formula  functional  atomic volume [A^3/atom]
B27 titanium monosilicide  r²SCAN  14.7